Computed values

Y2Fe2Sn2C [C2/m] was studied in r²SCAN, where its nearest-neighbour bond length d(Fe–C) equals 1.90 Å, its nearest-neighbour bond length d(Y–C) equals 2.56 Å and its nearest-neighbour bond length d(Fe–Sn) equals 2.64 Å.
Within r²SCAN, Rh₃Ir₂Pt₃ [Immm, orthorhombic] is found to have a nearest-neighbour bond length d(Rh–Ir) of 2.69 Å, a nearest-neighbour bond length d(Ir–Pt) of 2.71 Å and a nearest-neighbour bond length d(Rh–Pt) of 2.73 Å.
PdPtAgB [R3m, rhombohedral] was studied in r²SCAN, where its nearest-neighbour bond length d(Pt–B) equals 2.09 Å, its nearest-neighbour bond length d(Pd–B) equals 2.19 Å and its nearest-neighbour bond length d(Pd–Ag) equals 2.85 Å.
Within r²SCAN, VCrAl [C2/m, monoclinic] is found to have a nearest-neighbour bond length d(V–Cr) of 2.58 Å and a nearest-neighbour bond length d(Cr–Al) of 2.64 Å.
Within r²SCAN+U, KNi(SO₄)₂ [P-3, trigonal] is found to have a nearest-neighbour bond length d(S–O) of 1.46 Å, a nearest-neighbour bond length d(Ni–O) of 1.99 Å and a nearest-neighbour bond length d(K–O) of 2.87 Å.
Sr₂ZnOsO₆ double perovskite was studied in r²SCAN, where its nearest-neighbour bond length d(Os–O) equals 1.91 Å, its nearest-neighbour bond length d(Zn–O) equals 2.06 Å and its nearest-neighbour bond length d(Sr–O) equals 2.60 Å.
Cu₂AgZn₂ [C2/m, monoclinic] was studied in r²SCAN, where its distance between nearest zinc atoms equals 2.58 Å, its nearest-neighbour bond length d(Cu–Zn) equals 2.60 Å and its nearest-neighbour bond length d(Ag–Zn) equals 2.64 Å.
Na₂AgZrF₈ [Cmmm, orthorhombic] was studied in r²SCAN, where its nearest-neighbour bond length d(Zr–F) equals 2.00 Å, its nearest-neighbour bond length d(Ag–F) equals 2.01 Å and its nearest-neighbour bond length d(Na–F) equals 2.26 Å.
ZrPdZnAl [F-43m, cubic] was studied in r²SCAN, where its nearest-neighbour bond length d(Pd–Al) equals 2.77 Å and its nearest-neighbour bond length d(Zr–Zn) equals 2.77 Å.
Within r²SCAN+rVV10, C₂₂H₂₈MnN₆O₁₀S₂ [P-1, triclinic] is found to have a nearest-neighbour bond length d(H–O) of 0.98 Å, a nearest-neighbour bond length d(H–C) of 1.08 Å, a nearest-neighbour bond length d(C–O) of 1.25 Å, a nearest-neighbour bond length d(N–C) of 1.32 Å, a distance between nearest carbon atoms of 1.39 Å and a nearest-neighbour bond length d(C–S) of 1.76 Å.
RbAgZn₂Cl₆ [C2/c, monoclinic] was studied in r²SCAN+rVV10, where its nearest-neighbour bond length d(Zn–Cl) equals 2.21 Å, its nearest-neighbour bond length d(Ag–Cl) equals 2.46 Å and its nearest-neighbour bond length d(Rb–Cl) equals 3.24 Å.
SrCu₃Rh₄O₁₂ [Im-3, cubic] was studied in r²SCAN, where its nearest-neighbour bond length d(Cu–O) equals 1.86 Å, its nearest-neighbour bond length d(Rh–O) equals 2.01 Å and its nearest-neighbour bond length d(Sr–O) equals 2.65 Å.
Within r²SCAN, Ag is found to have a distance between nearest silver atoms of 2.90 Å.
Within r²SCAN, SrScAsO [Pmc2₁, orthorhombic] is found to have a nearest-neighbour bond length d(Sc–O) of 2.00 Å, a nearest-neighbour bond length d(Sr–O) of 2.56 Å and a nearest-neighbour bond length d(Sc–As) of 2.62 Å.
ThZnPN [R-3m] was studied in r²SCAN, where its nearest-neighbour bond length d(Th–N) equals 2.37 Å and its nearest-neighbour bond length d(Zn–P) equals 2.41 Å.
Within r²SCAN, CaLa₂Mg [P4/mmm, tetragonal] is found to have a nearest-neighbour bond length d(La–Mg) of 3.42 Å and a nearest-neighbour bond length d(Ca–La) of 3.83 Å.